First-principles data

| crystal | symmetry | system | functional | remark | result |
|---|---|---|---|---|---|
| Ba3Sb2O8 | R-3m | - | r2SCAN | - | density ρ 5.70 g/cm^3; E_hull (compound itself excluded from the hull) 60 meV/atom; cohesive energy per atom 4.94 eV atom⁻¹ |
| SnTi3O8 | C2/m | - | r2SCAN | - | electron self-trapping energy 0.41 eV; electron polaron level below the CBM 1.18 eV; depth of the small electron polaron state localised on titanium 1.18 eV |
| Ta4AuC2 | P63/mmc | - | PBEsol | - | density ρ 15.88 g/cm^3; E_hull (compound itself excluded from the hull) 9 meV/atom; N(EF) 0.44 per eV per atom |
| B2CS | I-42d | Be substituting for B | the study of a defect (r2SCAN, against HSE06's band edges) | - | ΔEf of the defect at midgap under optimal growth conditions for its formation 1.91 eV |
| Mg8Sc24B32F3 | P3m1 | - | r2SCAN | - | density ρ 3.18 g/cm^3; E_hull (compound itself excluded from the hull) 43 meV/atom; cohesive energy per atom 5.51 eV atom⁻¹; N(EF) 0.39 per eV per atom |
| NbTa2CoBa4O12 | R-3m | - | r2SCAN | - | formation energy per atom -3.06 eV atom⁻¹ |
| CsTi3InBi4 | P6/mmm | - | a learned potential, on slabs that it relaxed and DFT didn't | - | weighted surface energy ⟨γ⟩ from the Wulff construction (slabs optimised with an ML potential, not with DFT) 0.48 J m-2; percentage area of the dominant form in the equilibrium habit, from slabs optimised with a machine-learned interatomic potential and not DFT 51 %; flatness of the Wulff polyhedron based on surface slabs relaxed only with a machine-learned force field 2.69; Wulff shape elongation (MLIP-relaxed slabs, no DFT relaxation) 1; sphericity of the equilibrium crystal shape from slabs relaxed with a machine-learning potential rather than DFT 0.80 |
| K2SbOF5 | Cm | - | r2SCAN+rVV10 | - | net spin moment 0.00 Bohr magnetons per atom |
| ThCaB4C4 | P4/mnc | - | r2SCAN | - | bulk modulus B0 177 GPa |
| La5Au2Bi3Sb2 | I4/mmm | (001) surface | RPBE | - | energy of hydrogen adsorption with the revised Perdew–Burke–Ernzerhof (RPBE) functional 0.38 eV |
| Cu17NiP9 | I-4m2 | - | r2SCAN | - | volume per atom 13.4 Å3/atom |
| (311)-oriented C15b Ni4MgNd surface | - | - | r2SCAN | - | E_surf 1.63 J m-2 |
| SrGa2O4 | Pnma | - | HSE06 | - | theoretical smallest direct gap 4.68 eV |
| Zn2P | P-3m1 | - | r2SCAN | - | formation energy per atom -0.10 eV atom⁻¹ |
| CuAg5Na2O8 | P-4m2 | - | r2SCAN | - | theoretical energy gap 0.00 eV |
| V3Al2LiO8 | R-3m | - | r2SCAN | - | net spin moment 0.00 Bohr magnetons per atom |
| NiCo3Mn2 | Cmmm | H interstitial | r2SCAN | - | binding energy of a single interstitial H atom 0.17 eV; volume occupied by a single inserted H atom 3.5 Å³; net spin moment change of the simulation cell after inserting one hydrogen atom 0.64 Bohr magnetons; total moment difference M_tot(host) − M_tot(host + one H atom) -0.64 Bohr magnetons |
| YGeTe3 | C2/m | elements: metals | r2SCAN | another defect is cheaper | minimum anti-site pair energy 2.31 eV |
| Ta14NbSn | Cmmm | - | r2SCAN | - | bulk modulus B0 195 GPa |
| Ca3MgTe4 | Pm-3m | - | r2SCAN | - | G 27 GPa; modulus of elasticity in tension 67 GPa |
| Ba4GeTe2 | I-42d | - | r2SCAN+rVV10 | - | net spin moment 0.00 Bohr magnetons per atom |
| BiK2SbTe4 | R-3m | - | r2SCAN | - | G 17 GPa; modulus of elasticity in tension 42 GPa |
| Ca2CoFeO5 | Ima2 | ion: Cu, by: interstitial, directions: 1 | r2SCAN (on a learned potential's structures, which DFT didn't relax again where its forces were small, with any size correction from that potential's own relaxations) | - | diffusion barrier of interstitial copper along the most favourable path 0.37 eV |
| (201)-oriented Ti7NiO16 surface | P2_1/m | on: cation | r2SCAN | - | adsorption energy of H2O at a cation site -1.09 eV; adsorption energy of NH3 at a cation site -1.81 eV; ΔΔE_ads(H2O − NH3) at a metal/metalloid ion site 0.73 eV |